DFT results

orthorhombic Rb2Po2O5 (Pba2) / r²SCAN / enthalpy of formation: -1.35 eV/atom